{"formula": "WTeCrMoO₁₂", "sg": "#75", "xc": "AM05+U", "remark": "doubtful: it includes the strain energy of another functional's geometry", "WTeMo₂O₁₂–WTeCr₂O₁₂ mixing energy (P4 endmembers as reference) [meV atom⁻¹]": 27.96}
{"formula": "Mg₂BaN₂", "sg": "#10", "xc": "DFT (PBE)", "calculated energy gap [eV]": 0.00}
{"formula": "(110) sphalerite-type CdSe surface", "case": "d_slab = 12.9 Å", "xc": "PBEsol+D3(BJ)", "conduction band minimum below the vacuum level [eV]": 4.57, "experiment": "CdSe (P63mc): electron affinity 4.95 eV (approximate value)"}
{"formula": "CuNi₂Co₃", "sg": "#164", "xc": "DFT (PBE)", "a-axis length [Å]": 2.494, "c-axis length [Å]": 12.28}
{"formula": "(010) Cu₂ClBr surface", "sg": "#26", "case": "d_slab = 6.6 Å", "xc": "DFT (PBEsol)", "ionisation energy [eV]": 5.06}
{"formula": "SnGeSe₄", "sg": "#10", "case": "two-dimensional (2D) nanosheet, thickness of 4 layers", "xc": "PBE+D3", "ionisation energy [eV]": 5.68}
{"formula": "3C-SiC", "xc": "PBE0", "calculated energy gap [eV]": 3.01, "experiment": "band gap 2.2 eV (3C, bulk)"}
{"formula": "GeTiO₃", "sg": "#148", "xc": "rev-vdW-DF2", "hole effective mass mh* harmonically averaged over directions [m_e]": 0.623}
{"formula": "(0001) SnInAu surface", "sg": "#166", "case": "d_slab = 22.9 Å", "xc": "DFT (PBEsol)", "average nearest-neighbor distance [Å]": 2.839, "geometric slab thickness excluding atomic radii [Å]": 20.90, "smallest interatomic separation [Å]": 2.810}
{"formula": "alpha-GeTe", "sg": "#160", "xc": "HSE06@PBE", "calculated lowest direct bandgap [eV]": 1.057}
{"formula": "CdGeAs₂", "case": "(110) surface slab, thickness t ≈ 8 Å (ordered-cell indices), N substitution at the outermost As sites", "xc": "DFT (r2SCAN)", "ionisation energy [eV]": 5.10}
{"formula": "AlIn₃O₆", "sg": "#146", "case": "Cd atom occupying an In lattice site (site 3 of 3), 1 in every 12 substituted", "xc": "DFT (PBE)", "calculated maximum bandgap in the neighbourhood of the Fermi energy [eV]": 1.545, "calculated electronic gap between occupied and empty levels [eV]": 0.000}
{"formula": "chalcopyrite-type NaPN₂", "case": "Sb atom occupying a P lattice site, 1 in every 8 substituted", "xc": "MACE-MPA-0 (machine-learned potential)", "substitutional energy [eV]": 3.92}
{"formula": "MgBaF₂Cl₂", "sg": "#8", "case": "Se atom occupying a Cl lattice site (site 2 of 4), 1 in every 8 substituted", "xc": "PW91", "substitutional energy [eV]": 3.28}
{"formula": "LiCuO2", "sg": "C2/m", "xc": "DFT (PBEsol)", "a-axis length [Å]": 5.734, "lattice constant b [Å]": 2.706, "c-axis length [Å]": 5.505, "volumetric mass density [g cm⁻³]": 4.573, "average nearest-neighbor distance [Å]": 1.899, "lattice angle β of the conventional cell [deg]": 119.4}
{"formula": "RuNi", "sg": "#166", "xc": "WC", "electronic density of states near the Fermi level (within about 0.2 eV) [states/eV per atom]": 1.339, "average Fermi velocity [10⁵ m/s]": 3.655}
{"formula": "A15 Ti3Hg", "sg": "Pm-3n", "case": "neutral Hg vacancy, 32-atom cell, Ti-rich", "xc": "PET-OMAD-S (machine-learned potential)", "ΔEf [eV]": 2.56}
{"formula": "LaAgOS", "sg": "P4/nmm", "case": "(100) surface, 8.2 Å film", "xc": "DFT (PBEsol)", "remark": "doubtful: it includes the strain energy of another functional's geometry", "γ_surf [J m-2]": 1.02}
{"formula": "CuZrSiAs", "sg": "#129", "xc": "optB88-vdW", "remark": "doubtful: it includes the strain energy of another functional's geometry", "formation enthalpy [eV per atom]": -0.55}
{"formula": "Ti₂TaC₃", "sg": "#71", "xc": "DFT (PBEsol)", "volumetric mass density [g cm⁻³]": 8.413, "average nearest-neighbor distance [Å]": 2.161, "a-axis length [Å]": 3.079, "lattice constant b [Å]": 4.348, "c-axis length [Å]": 9.222, "average distance from Ta to its 6 nearest neighbors [Å]": 2.185}
{"formula": "WSeTe", "sg": "#6", "case": "two-dimensional (2D) nanosheet, 1 ML", "xc": "r2SCAN+D3(BJ)", "energy of cleavage [J m-2]": 0.43}
{"formula": "Co₃Ta₃Ge₂Si", "sg": "#189", "xc": "SevenNet-l3i5 (machine-learned potential)", "modulus of rigidity (Hill average) [GPa]": 67.81, "Hill-averaged Young's modulus [GPa]": 183.2, "c11 [GPa]": 268.3, "c12 [GPa]": 149.5, "c13 [GPa]": 181.1, "c33 [GPa]": 297.5}
{"formula": "(100) NbTaHfC₃ surface", "sg": "#44", "case": "d_slab = 9.5 Å", "xc": "PET-MAD-S 1.6 (machine-learned potential)", "γ_surf [J m-2]": 3.65}
{"formula": "(100) Al₃Ga₂Sb₅ surface", "sg": "#5", "case": "d_slab = 9.7 Å", "xc": "DFT (PBEsol)", "ionisation energy [eV]": 4.62}